Calculations on NbNiIr [Pnma] with r2SCAN yield a density of 13.27 g/cm³, an energy above competing phases of 58 meV/atom, a cohesive energy of 6.50 eV/atom and a states at Fermi level of 0.67 per eV per atom.
With r2SCAN+rVV10, we obtain for ordered InTe0.125S0.875 [R3m, no. 160] a shear modulus of 15 GPa and a Young's modulus of 38 GPa.
Calculations on Ba2Ca2Sb2O [I4/mmm] with perturbation theory for the dielectric response (r2SCAN) yield an electronic permittivity behind the polarons of 8.00.
Calculations on gadolinium pyrosilicate [P21/c, no. 14] with r2SCAN yield a density of 6.14 g/cm³, an energy above competing phases of 12 meV/atom and a cohesive energy of 6.82 eV/atom. Measurements on Gd2Si2O7 (phase not stated) find a density of 5.34 g/cm³.
With r2SCAN, we obtain for OsSi2S2 [P21/c, no. 14] a volume of 16.1 Å³ per atom.
With Boltzmann equation in r2SCAN, with S's mass set to 227, we obtain for actinium sulfide [R-3c, no. 167] (temperature: 300, mass of: S, mass: 227.0) a mean lattice thermal conductivity at 300 K by the Boltzmann equation in r2SCAN, with one element's mass changed of 1.83 W/(m K), a lattice thermal conductivity in its best direction at 300 K by the Boltzmann equation in r2SCAN, with one element's mass changed of 1.94 W/(m K), a lattice thermal conductivity in its worst direction at 300 K by the Boltzmann equation in r2SCAN, with one element's mass changed of 1.78 W/(m K), a ratio of the best direction's lattice thermal conductivity to the worst's at 300 K by the Boltzmann equation in r2SCAN, with one element's mass changed of 1.09, a mean lattice thermal conductivity with one isotope of each element at 300 K by the Boltzmann equation in r2SCAN, with one element's mass changed of 1.84 W/(m K) and a mean width of the phonons, as a share of their frequency, at 300 K by the Boltzmann equation in r2SCAN, with one element's mass changed of 1.78 %.
Calculations on MgFeScO4 [P4122, no. 91] with r2SCAN+U yield a magnetic moment of 0.00 μB per atom.
With r2SCAN+rVV10, we obtain for sodium sulfite [P-3, no. 147] a formation energy of -1.87 eV per atom. In experiments on it, the formation enthalpy is -261.2 kcal/mol (291 K).
Calculations on beryllium hydride [Cmce, no. 64] with r2SCAN yield a density of 0.63 g/cm³ and a cohesive energy of 2.89 eV/atom. Experimentally, BeH2 (amorphous) has a density of 0.65 g/cm³ (298 K).
Calculations on the (11-20) surface of wurtzite GaSb [P63mc] with r2SCAN yield a surface energy of 0.49 J/m².
Calculations on the (001) facet of RhSbAs [P21/c, no. 14] with r2SCAN yield a surface energy of 1.10 J/m².
Calculations on Ru2VSi [P4/mmm, no. 123] with r2SCAN yield a density of 9.08 g/cm³, an energy above competing phases of 79 meV/atom, a cohesive energy of 6.05 eV/atom and a states at Fermi level of 0.40 per eV per atom.
Calculations on SnGe2Te3 [P3m1, no. 156] with Boltzmann equation in r2SCAN+rVV10 yield a share of the lattice thermal conductivity that is tunnelling between modes at 300 K by the Boltzmann equation in r2SCAN of 6.00 % and a mean width of the phonons, as a share of their frequency, at 300 K by the Boltzmann equation in r2SCAN of 2.60 %.
With r2SCAN+U, we obtain for MnRh2O4 [Fd-3m, no. 227] a highest vibration at Γ, without the longitudinal shift of 602 cm⁻¹.
Calculations on Cs4AgPO4 [P21/c, no. 14] with r2SCAN yield a shear modulus of 9 GPa and a Young's modulus of 24 GPa.
With r2SCAN, we obtain for magnesium orthosilicate [I-42d, no. 122] a shear modulus of 40 GPa and a Young's modulus of 99 GPa. Experiment gives Mg2SiO4 (orthorhombic, Pnma) a Young's modulus of 201 GPa (polycrystal, 293 K, isotropic average from single-crystal data). Experiment gives Mg2SiO4 (wadsleyite (β)) a shear modulus of 115 GPa (single crystal, 298 K, aggregate average, Brillouin scattering).
With r2SCAN, we obtain for LiMg2SbP [P3m1, no. 156] a least plasma energy over polarisations of 2.42 eV, a ratio of the second-greatest to the greatest of the three principal plasma energies of 1, a share of sunlight that a flat surface absorbs of 61 %, a plasmonic quality −ε1/ε2 at 1064 nm of 0.41, a reflectance at 1064 nm of 51 % and a contrast of the reflectance between polarisations at 1064 nm of 35 points.
Calculations on MnGe2O5 [Pnma] with HSE06 yield a largest atomic moment of 4.15 μB, a magnetisation of 0.00 T and a lead of parallel spins over the best other order of -28 meV per magnetic atom.
Calculations on NaAg3Bi2Ni4V6O24 [C2/c, no. 15] with r2SCAN+U yield a formation energy of -1.82 eV per atom.
With r2SCAN+D4, we obtain for orthorhombic germanium monosulfide a shear modulus of 23 GPa and a Young's modulus of 54 GPa.
Calculations on SrGe5(P2Se6)3 [Pc, no. 7] with HSE06, on the structure from r2SCAN+rVV10, of the electrons alone, at long wavelengths yield a birefringence in HSE06 of 0.228 and a refractive index in HSE06 of 2.765.
With Meep, on r2SCAN+U with the gap of HSE06, we obtain for nickel(III) oxide [R-3, no. 148] a wire-grid extinction ratio at 365 nm of 22.6 dB and a wire-grid transmittance at 365 nm of 67 %.
Calculations on thallium niobate [Fd-3m, no. 227] with r2SCANh, of the electrons alone, at long wavelengths yield a birefringence of 0.000 and a refractive index of 2.558.
With HSE06, we obtain for LiSr4CeCd4P7 [R3m, no. 160] (temperature: 300) a lattice thermal conductivity along c at 300 K by the Boltzmann equation in HSE06 of 1.90 W/(m K).